Simulation summary

Calculations on the (0 1 0) CoFe3NiPd surface [Amm2] (7.1-Å-thick slab) with LDA yield a density of states N(E) averaged over approximately EF ± 0.2 eV of 1.076 states/eV per atom, a spin polarisation near the Fermi level of -62.98 % and a maximum local spin moment of 2.864 μB. Calculations on the (1 1 1) L12 Au3Ni surface (9.2-Å-thick slab) with PBE (remark: doubtful) yield a density of states N(E) averaged over approximately EF ± 0.2 eV of 0.754 states/eV per atom. Calculations on the (0001) ω-Zr surface (5.2-Å-thick slab) with PBEsol yield a density of states N(E) averaged over approximately EF ± 0.2 eV of 1.452 states/eV per atom. With LDA, we obtain for a 2D sheet of ClInMnP [R3m] (1 ML) a density of states N(E) averaged over approximately EF ± 0.2 eV of 0.633 states/eV per atom, a spin polarisation near the Fermi level of -16.47 % and a maximum local spin moment of 3.179 μB. With PBE, we obtain for the (11-20) surface of Si2CGe [P3m1] (5.1 Å film) a density of states N(E) averaged over approximately EF ± 0.2 eV of 0.465 states/eV per atom. With vdW-DF, we obtain for the (0 1 0) NiPdSi2 surface [Pmn21] (16.1-Å-thick slab) a density of states N(E) averaged over approximately EF ± 0.2 eV of 0.417 states/eV per atom. With PBE, we obtain for the (1 0 0) Al3Li surface [I4/mmm] (10.1-Å-thick slab) a density of states N(E) averaged over approximately EF ± 0.2 eV of 0.397 states/eV per atom. Calculations on the (10-11) hcp Sc surface (5.0-Å-thick slab) with r2SCAN (remark: doubtful: the average over energy may be far from the value at the Fermi level itself, and can even change the other way) yield a density of states N(E) averaged over approximately EF ± 0.2 eV of 1.967 states/eV per atom. Calculations on the (0 1 0) CN4Ti5 surface [Immm] (8.5-Å-thick slab) with PBE yield a density of states N(E) averaged over approximately EF ± 0.2 eV of 0.375 states/eV per atom. Calculations on the (11-20) rhombohedral Bi surface [R-3m] (4.6-Å-thick slab) with PBEsol yield a density of states N(E) averaged over approximately EF ± 0.2 eV of 0.298 states/eV per atom. Calculations on IrSi2Ti [Pmc21] with r2SCAN yield a density of states N(E) averaged over approximately EF ± 0.2 eV of 0.558 states/eV per atom. Calculations on ordered Cs0.5Rb0.5 [Pm-3m] with PBEsol yield a density of states N(E) averaged over approximately EF ± 0.2 eV of 1.095 states/eV per atom and an average electron speed at the Fermi level of 5.353 10⁵ m/s. With PBEsol, we obtain for the (11-20) PdRuSi4 surface [R-3m] (4.0-Å-thick slab) a density of states N(E) averaged over approximately EF ± 0.2 eV of 0.301 states/eV per atom. With LDA, we obtain for CoOS [P3m1] a density of states N(E) averaged over approximately EF ± 0.2 eV of 0.982 states/eV per atom and an average electron speed at the Fermi level of 1.938 10⁵ m/s. With LDA (VWN), we obtain for the (1 1 1) fcc Co surface (10.0-Å-thick slab) a density of states N(E) averaged over approximately EF ± 0.2 eV of 1.159 states/eV per atom, a spin polarisation near the Fermi level of -72.28 % and a maximum local spin moment of 1.710 μB. Calculations on a thin (100)-oriented layer of O2Ti (roughly 9 Å in thickness, outermost O sites occupied by Te) with PBEsol yield a density of states N(E) averaged over approximately EF ± 0.2 eV of 0.425 states/eV per atom.